Computed values

Formula & Space group & Case & Theory & Remark & Mean outward displacement of first-shell atoms from the defect site [Å] & Largest displacement magnitude among host-lattice atoms [Å] \\
\hline
ZrGeSb & P4/nmm & V_Zr× defect, supercell size: 24 atoms & GGA-PBEsol & - & -0.043 & 0.182 \\
Al3NiCoRh & Immm & V_Co× defect (site 1 of 2), supercell size: 24 atoms & GGA-PBEsol & - & -0.069 & 0.090 \\
2H-tungsten(IV) selenide & P6_3/mmc & V_Se× defect, supercell size: 24 atoms & PBE+D3(BJ) & - & -0.078 & 0.097 \\
Al2Ga2AsSb3 & Pm & Ga_Sb× defect (site 1 of 3), supercell size: 32 atoms & r²SCAN & - & -0.138 & 0.207 \\
GaIn2AlAs2Sb2 & Pmm2 & V_In× defect, supercell size: 32 atoms & GGA-PBEsol & - & -0.412 & 0.582 \\
silicon(IV) oxide & Ima2 & V_O× defect (site 3 of 3), supercell size: 36 atoms & GGA-PBEsol & - & -0.354 & 0.361 \\
HfZrCN & P3m1 & neutral Hf vacancy, 36-atom cell & LDA & - & 0.118 & 0.145 \\
Co8NbTi3 & P-4m2 & V_Ti× defect (next to 12 Co, 2 Nb and 2 Ti), supercell size: 24 atoms & GGA-PBEsol & - & -0.033 & 0.268 \\
GaBAs2 & R3m & V_Ga× defect, supercell size: 28 atoms & GGA-PBE & - & -0.315 & 0.417 \\
Fe6PtMn & P4/mmm & Fe_Mn× defect, supercell size: 32 atoms & GGA-PBEsol & doubtful & -0.005 & 0.016 \\
Heusler Pd2LiGe & Fm-3m & Ge_Pd× defect, supercell size: 32 atoms & GGA-PBEsol & - & 0.020 & 0.054 \\
K2HCl & R-3m & neutral K vacancy, 28-atom cell & GGA-PBE & - & 0.256 & 0.372 \\